[r2SCAN on r2SCAN+rVV10 geometries] amorphous SiCN:H dielectric whose H atomic fraction is 39% (represented by Si36N22C28H54), reaction Si-H + CH3OH → Si-OCH3 + H2 of one molecule with one Si-H bond, one typical bond, r(Si–H) = 1.5 Å, CN(attacked Si) = 1 H + 1 N + 2 C, CN(leaving H) = 1 Si (remark: not checked against measurements; the glass is a bond-switching model): energy of the unreacted molecule adjacent to the bond vs. the isolated molecule and guest-free glass = -0.30 eV